Computed values

crystal & space group & system & functional & remark & result \\
\hline
non-crystalline Ru$_{60}$Mo$_{15}$N$_{25}$ & - & melt-quenched & DFT (PBEsol) & a learned potential made the glass & smallest distance between two molybdenum atoms 2.65 Å; minimum Mo–N interatomic distance 1.93 Å; minimum Mo–Ru interatomic distance 2.43 Å; smallest distance between two nitrogen atoms 2.44 Å; minimum N–Ru interatomic distance 1.89 Å; smallest distance between two ruthenium atoms 2.42 Å \\
Al & Fm-3m & randomly placed Mo atoms on Al sites, 12.0 per 100 lattice sites & DFT (PBEsol) & - & closest Mo···Mo contact 2.58 Å; shortest Mo–Al distance 2.62 Å; closest Al···Al contact 2.63 Å \\